Q: What does r²SCAN give for TaV2 on top of Ga2AsSb(110)?
A: The interface energy per unit area is 0.16 J m-2.

Q: What does r²SCAN give for NbNi3 on top of BP(001)?
A: The interface energy per unit area is 1.12 J m-2.

Task: estimate the r²SCAN result for Nb5Si3 on top of Si(001), with interfacial Al.
Answer: interface energy per unit area 1.46 J m-2

Task: estimate the r²SCAN result for ErAs on AlGaSb2(001).
Answer: interface energy per unit area 0.75 J m-2